Computed values

Formula; Space group; System; Method; Computed energy band gap [eV]
Al₃SbAs₂; P3m1; -; PW91; 0.74
hafnium germanate (HfGeO₄); P4̄m2; -; DFT-LDA; 0.90
Sn₃Ge₄Se₄Te₃; R3m; +0.8% biaxial strain parallel to (0001); GGA-PBEsol; 0.20
Ti2SiGeN4O2; P1; +1% biaxial strain in the (001) plane; PBE0; 4.52
PbSnO₂S; P4/mmm; fixed BaSnO₂S cell; GGA-PBEsol; 0.00
TiSi₅C₆; P3m1; -; HSE03; 1.44
cubic CsO₄Cl; -; +1% [110] uniaxial strain, lateral dimensions fixed; DFT-LDA; 5.41
ordered W₀.₂₅Mo₀.₇₅Te₂; P6̄m2; -; PBE0@PBE; 1.73
GaB₅N₃P₃; Amm2; -; PBEsol+D3(BJ); 0.00
Ir₂B₃C; Pmn2₁; -; PW91; 0.00
In₂B₄N₃P₃; Amm2; -; HSE06@PBE; 1.26
Ta₂NbW₃; Cmmm; -; GGA-PBEsol; 0.00
rubidium hexafluoroantimonate (RbSbF₆); R3̄; +1.2% biaxial strain parallel to (101̄0); GW (G0W0 from PBEsol); 9.49
Co₆PdNi; Pm; (001) biaxial strain, ε∥ = -4.5%, ε⊥ = 0; GGA-PBEsol; 0.00
ordered Cd₀.₅Hg₀.₂₅Zn₀.₂₅S; P3m1; +1.6% biaxial strain parallel to (0001); HSE06@PBE; 1.58
ordered Ge₀.₂Si₀.₈C; P3m1; fixed SnSi₄C₅ cell; GFN1-xTB (tight binding); 2.35
MgMo4Al; C2/m; +2.4% biaxial strain in the (001) plane, other dimensions held; GGA-PBE; 0.00
ordered Ga₀.₅Al₀.₅As₀.₅Sb₀.₅; P3m1; +1.8% [11̄00]/[0001] shear strain; GGA-PBEsol; 0.00
tin diselenide (SnSe₂); -; nanosheet, +2.4% in-plane uniaxial strain perpendicular to the shortest lattice vector; HSE06@PBE; 1.29
ordered ZnGe₀.₅Si₀.₅N₂; Pc; uniaxial strain ∥ [001]: +1.2%; GGA-PBEsol; 2.62
WMoS3Te; P3m1; -3% biaxial strain in the (0001) plane; GW (G0W0 from LDA); 1.06
Al4PAs3; Amm2; +2.25% biaxial strain in the (001) plane; GGA-PBE; 1.24
HgZn₅S₃Se₃; P3m1; -; GGA-PBE; 0.77
pre-perovskite PTO; -; uniaxial strain ∥ [110]: +2%; GGA-PBE; 2.42